First-principles data

* InGaZnO4 quenched into the amorphous state at 270 K ps⁻¹, In atom (with a share of the trapped electrons; neighbours O at 2.10, 2.20, 2.36 and 2.37 Å; nearest metal Ga at 2.64 Å; 2.53 Å from the defect) at interstitial H (charge -1; as a hydroxyl; nearest metals Zn at 2.4 Å, Zn at 2.4 Å, In at 2.5 Å, Ga at 2.6 Å and In at 2.6 Å): HSE06 ΔSCF on r²SCAN geometries (remark: not checked against measurements; a learned potential made the glass; metals trap two of the electrons, and in HSE06 such forms are almost never as stable as charge +1; without the cell's charged background, about 0.2 eV higher per unit of positive charge) core-level In 3d binding-energy shift (relative to its element's mean in the defect-free film) -0.25 eV